DFT results

Cs2S2O3·H2O (#12) by r2SCAN+rVV10 → depth of the hole polaron level 1.48 eV, self-trapping energy for holes 0.65 eV